Task: estimate the PBEsol result for diffusion of the Al vacancy along the coincidence interface of CoAl(110) with Si-terminated 3C-SiC(111) (8:11 supercell match, relative rotation 12.4°, with the strain (3.1% and -3.3%) applied to SiC) (remark: the same calculation in r2SCAN missed its lab check; an idealized interface; not relaxed in its magnetic state; the interface was relaxed in a higher electronic state).
Answer: energy change on moving the defect from bulk CoAl to the boundary (negative if energetically favourable) -0.98 eV

Q: What does a mean-field microkinetic model on r2SCAN+rVV10//rev-vdW-DF2 (worse than guessing on published processes) give for ABC-type thermal ALD of Ru on Ru(0001) (A = [RuCl₂(CO)₃]2, B = O₂, C = H₂) (doses: 10 Pa for 2 s then 100 Pa for 10 s then 100 Pa for 10 s, with 5 s purges) (remark: this model missed its lab check; the model has no sink for the precursor's carbon, so any that stays limits growth; no growth of Ru, with solid RuO2 favoured; that may be false, as this functional puts deposition too far uphill)?
A: The net number of Ru atoms deposited per unit area per cycle at 100 °C is 0.00 atoms/nm².

Task: estimate the transition-state theory on r2SCAN+rVV10 result for RuO4 adsorbed on a full inhibitor layer of trimethoxy(propyl)silane (bound by Si(nPr)(OMe)3 + H* → SiC5H13O2* + CH4O; 2.8 per nm²), less one molecule per cell, on amorphous SiO₂ with 4.1 OH per 100 Å² of surface (10 Pa gas pressure, 1.45 nm² cell) (remark: not checked against measurements; one patch of a glass that a learned potential made; the slab has a lower form; with estimated vibrations).
Answer: log₁₀ of the equilibrium fractional surface coverage of the undissociated molecule at 250 °C, reactions excluded -5.6

Q: What does RPBE ΔSCF on r2SCAN+rVV10 geometries give for a C atom (bonded to 3 H and C; one of 2 alike) of gaseous diethyl sulfide (Et2S) (isolated molecular species)?
A: The vacuum-referenced C 1s core-level binding energy calibrated against one experimental peak is 290.63 eV and the C 1s core-level shift with respect to C bound to 4 H atoms in gaseous CH₄ is -0.21 eV.

Q: What does PBEsol at r2SCAN's lattice give for a vacancy–hydrogen defect pair (V(Si)–Hᵢ) in disilicon dinitride oxide (#36) (charge state -3, C1 symmetry)?
A: The H–O bond length at the defect is 1.044 Å and the H...N separation between the hydrogen of the defect and the closest acceptor it points towards is 1.675 Å.

Task: estimate the ωB97M-V//ωB97X-D3(BJ) result for the gas-phase insertion NbI5 + SiF2 → Nb(SiF2I)I4 (remark: this method missed its lab check on transition metals' reaction enthalpies).
Answer: enthalpy of reaction at 298 K -134.4 kJ/mol, ΔG_r at 1 bar and 100 °C -67.0 kJ/mol, ΔG_r at 1 bar and 200 °C -48.5 kJ/mol, ΔG_r at 1 bar and 300 °C -30.1 kJ/mol and ΔG_r at 1 bar and 400 °C -11.7 kJ/mol

Task: estimate the r2SCAN + Boltzmann transport result for fcc Ir(211) with a flat, clean surface (primitive surface cell) (remark: this method missed its lab check).
Answer: diffuse scattering fraction 1 - p (0 for specular scattering) 0.680, excess resistivity × film thickness per surface, thick-film limit, mean over current directions 4.62 μΩ cm nm, thickness-normalized surface resistivity contribution, Δρ·t per surface, thick film, [011̄] current direction 3.61 μΩ cm nm, thickness-normalized surface resistivity contribution, Δρ·t per surface, thick film, [11̄1̄] current direction 5.62 μΩ cm nm, surface diffuseness 1 − p of the unrelaxed structure (0 = fully specular) 0.689 and surface-scattering contribution to the resistivity–thickness product per surface, thick-film limit, for fully diffuse scattering (p = 0) 6.79 μΩ cm nm

Q: What does HSE06 give for Zn on Al's site in wurtzite AlN (P63mc) (net spin 2 μB at charge +1 and 1 μB at charge 0) (remark: such barriers missed their lab check, and real ones can be far lower)?
A: The hole capture barrier E_b (classical, CCD, initial charge state q = 0) is 0.08 eV and the activation barrier for capture of a hole at charge 0, Marcus model is 0.08 eV.

Q: What does r2SCAN give for a Zn atom (bonded to 4 O at 1.89 to 2.01 Å) in amorphous In-Zn oxide (In:Zn = 5:1) (defect-free, quenched sample 2) (remark: such values missed their lab check; a learned potential made the glass)?
A: The ⁶⁷Zn C_Q is -14.5 MHz and the EFG asymmetry parameter η is 0.80.

Q: What does LDA give for wurtzite AlN with 16.7% Zn and 16.7% Hf on the cation sublattice ((0001)-oriented film at +3% biaxial strain, single Al₃₂Zn₈Hf₈N₄₈ special quasirandom structure, monodomain) (remark: not checked against measurements)?
A: The elastic constant C11 is 288 GPa, the elastic constant C12 is 125 GPa, the elastic constant C13 is 125 GPa, the elastic constant C33 is 188 GPa and the elastic constant C44 is 106 GPa.

Q: What does B2GP-PLYP-D3(BJ)//ωB97X-D3(BJ) give for the gas-phase dissociative electron attachment e⁻ + ReO(OMe) → Re(OMe)⁻ + O (remark: not checked against measurements)?
A: The thermochemical threshold at 0 K is 6.41 eV.

Task: estimate the transition-state theory on rev-vdW-DF2//r2SCAN+rVV10 result for the reaction Hf(NMe2)4 → Hf(NMe2)3* + NMe2* (Hf(NMe2)4 = tetrakis(dimethylamido)hafnium) at a full inhibitor layer of iodoethane (bound by EtI → C2H5* + I*; 2.7 per nm²), less one molecule per cell, on bare (111) face of copper (10 Pa gas pressure, 1.48 nm² cell) (remark: not checked against measurements; the inhibitors move aside, over an unknown barrier; with estimated vibrations).
Answer: decadic logarithm of the rate coefficient in s⁻¹ for reaction out of the adsorbed state at 250 °C -3.6

Q: What does RPBE give for 3-atom W cluster on the Ta(110) surface (best structure from the search, no reaction with the substrate) (remark: the same calculation in r2SCAN+rVV10 missed its lab check)?
A: The energy gain per atom on clustering of isolated adatoms (positive if clustering is favorable) is 0.39 eV, the reaction energy for cluster(N) → cluster(N−1) + isolated adatom, all adsorbed is 0.73 eV, the energy per atom relative to the bulk metal is 1.18 eV and the E_b = (E_slab + n E_atom − E_cluster/slab)/n is 6.47 eV.

Task: estimate the PBE0-D3(BJ)/SMD//B3LYP-D4 result for the aqueous reaction CH3C(O)OOH + SiF3(GeH3) → CH3COOH + SiF3(OGeH3) (undissociated molecules at 1 mol/L in pure water, no explicit solvent) (remark: checked against only a few measurements).
Answer: ΔG_rxn at 25 °C -450.4 kJ/mol

Experimentally, Si (Fd-3m) has a defect level above the valence band of 0.405 eV (for Ag, donor) and a defect level below the conduction band of 0.79 eV (for Ag, donor).
Q: What does HISS give for a silver substitutional (Ag(Si)) in diamond cubic elemental silicon (#227) (total magnetic moment 2 μB for q = +1 and 1 μB for q = 0) (remark: the spin is unsure; this method missed its lab check)?
A: The (+/0) CTL above the VBM is 0.38 eV and the (+/0) CTL below the CBM is 1.04 eV.

Q: What does HSE06-D3(BJ)//r2SCAN+rVV10 give for the reaction Al(OCH3)2* + F* + Si(CH3)3(OCH3)(g) → Al(OCH3)3* + SiF(CH3)3(g) at a top Al atom (originally bonded to 3 O and 3 F) on fluorinated α-Al2O3(0001), with 15.3 F per nm² (1.37 nm² cell) (remark: not checked against measurements; a state may be metastable)?
A: The reaction energy of ligand uptake is -0.10 eV.

Q: What does r2SCAN+rVV10 give for (Ba, Mo) co-doped monoclinic HfO₂ (P21/c) with 6.25% Ba and 6.25% Mo on the cation sites (fully relaxed, single Hf₂₈Ba₂Mo₂O₆₄ SQS)?
A: The mass density ρ is 9.430 g/cc and the effective polar phonon frequency ω_eff is 293 cm^-1.

Task: estimate the ωB97M-V//ωB97X-D3(BJ) result for the gas-phase dissociation IrBr⁻ → Ir⁻ + Br (remark: not checked against measurements; includes a large, rough spin-orbit shift; a ground state's spin is unsure).
Answer: energy of dissociation at 0 K 3.48 eV

Q: What does HSE06 give for a Ge dangling bond (backed by three O) with added H near the interface of nitrided GeO2 on Ge(001) (5.1 Å into the amorphous GeO2 from interface 1) (remark: one site in one model; the defect moves or rebonds away from this site; a lower structure may be missing; not checked against measurements)?
A: The E_b vs. free H atom (E_F = E_V of Ge, positive if bound) is 3.20 eV and the E_bind (isolated H atom reference, E_F = E_V + E_g/2 of Ge, > 0 if bound) is 3.53 eV.

Task: estimate the HSE06 on r2SCAN+rVV10 geometries result for rs-GaN with 33.3 cation% Mg and 16.7 cation% Nb (fully relaxed, single Ga₂₄Mg₁₆Nb₈N₄₈ SQS) (remark: not checked against measurements).
Answer: valence band edge relative to the wurtzite VBM, with levels aligned at the anions -0.40 eV and CBO with respect to the wurtzite phase (anion-aligned, positive if higher than in wurtzite) -0.43 eV

Q: What does detailed balance with unit sticking on RPBE//rev-vdW-DF2 give for MoOCl on the Mo/Si-terminated (110) surface of tetragonal MoSi₂ (remark: the same calculation in rev-vdW-DF2 missed its lab check on binding energies)?
A: The log₁₀ of the desorption rate coefficient in s⁻¹ at 200 °C is -23.9, the log₁₀ of the desorption rate coefficient in s⁻¹ at 300 °C is -16.5 and the log₁₀ of the desorption rate coefficient in s⁻¹ at 400 °C is -11.3.

Q: What does PBE0-D3(BJ)//ωB97X-D3(BJ) give for gaseous RuI2(CO) (name: carbonyldiiodoruthenium) (remark: not checked against measurements)?
A: The vertical IE is 8.51 eV and the adiabatic EA is 3.16 eV.

Q: What does r2SCAN+rVV10 give for an N atom (bonded to 3 Si) of intact adsorbed trisilylamine on Mo(110) with one threefold-site O atom per two top-layer Mo atoms (2×1 periodicity) (0.89 nm⁻² coverage) (remark: at best metastable, as a reacted form is lower)?
A: The shortest N–Si bond length is 1.72 Å, the max. N-Si bond distance is 1.75 Å and the z coordinate relative to the highest non-hydrogen atom of the slab without adsorbate is 2.5 Å.

Q: What does r2SCAN give for diffusion of interstitial sulfur in titanium monoaluminide (#123) (highest saddle point for 3D diffusion, S coordinated by 3 Al and 3 Ti, host Al displaced from lattice sites) (remark: run without spin, though r2SCAN would give the crystal moments)?
A: The lower vibrational energy ħω of S perpendicular to the migration path (host atoms fixed) is 29 meV and the higher vibrational energy ħω of S perpendicular to the migration path (host atoms fixed) is 67 meV.